{"formula": "TaCrGe", "sg": "P-62m, hexagonal", "xc": "DFT (PBEsol)", "lowest zone-centre optic mode frequency (negative when imaginary) [1/cm]": 86.21}
{"formula": "LaPdZnGe2", "sg": "I-4m2, tetragonal", "xc": "DFT (PBEsol)", "lowest zone-centre optic mode frequency (negative when imaginary) [1/cm]": 39.31}
{"formula": "Hf4C2AsS", "sg": "P-6m2, hexagonal", "xc": "DFT (PBEsol)", "lowest zone-centre optic mode frequency (negative when imaginary) [1/cm]": 79.03}
{"formula": "Ag7Cu3", "sg": "Amm2", "xc": "DFT (PBEsol)", "lowest zone-centre optic mode frequency (negative when imaginary) [1/cm]": 73.36}
{"formula": "LaAgInGa", "sg": "F-43m, cubic", "xc": "MACE-MPA-0 (machine-learned potential)", "lowest zone-centre optic mode frequency (negative when imaginary) [1/cm]": 92.78}
{"formula": "PdNiAu6", "sg": "I4/mmm, tetragonal", "xc": "DFT (r2SCAN)", "lowest zone-centre optic mode frequency (negative when imaginary) [1/cm]": 65.60}
{"formula": "Sr2PtZn", "sg": "P21/m", "xc": "DFT (PBEsol)", "lowest zone-centre optic mode frequency (negative when imaginary) [1/cm]": 45.56}
{"formula": "BaPdSiGe2", "sg": "I4mm, tetragonal", "xc": "MACE-MPA-0 (machine-learned potential)", "lowest zone-centre optic mode frequency (negative when imaginary) [1/cm]": 92.94}
{"formula": "Co3Ni2", "sg": "R-3m", "xc": "MACE-MPA-0 (machine-learned potential)", "lowest zone-centre optic mode frequency (negative when imaginary) [1/cm]": 86.96}
{"formula": "CoCuSn4", "sg": "P4/mmm", "xc": "PET-OMat-S (machine-learned potential)", "lowest zone-centre optic mode frequency (negative when imaginary) [1/cm]": 46.03}
{"formula": "IrAsTe", "sg": "P21/c, monoclinic", "xc": "DFT (PBEsol)", "lowest zone-centre optic mode frequency (negative when imaginary) [1/cm]": 90.67}
{"formula": "MnNi5Zn6", "sg": "Immm", "xc": "DFT (r2SCAN)", "lowest zone-centre optic mode frequency (negative when imaginary) [1/cm]": 103.6}
{"formula": "HgGa4As4S", "sg": "R3m, rhombohedral", "xc": "DFT (PBEsol)", "lowest zone-centre optic mode frequency (negative when imaginary) [1/cm]": 26.20}
{"formula": "Mn2Fe3Pd", "sg": "C2/m, monoclinic", "xc": "DFT (PBEsol)", "remark": "doubtful", "lowest zone-centre optic mode frequency (negative when imaginary) [1/cm]": 160.4}
{"formula": "AuAsTe", "sg": "Pnma, orthorhombic", "xc": "DFT (PBEsol)", "lowest zone-centre optic mode frequency (negative when imaginary) [1/cm]": 22.33}
{"formula": "W2IrPt", "sg": "P4/mmm, tetragonal", "xc": "DFT (PBEsol)", "lowest zone-centre optic mode frequency (negative when imaginary) [1/cm]": 99.50}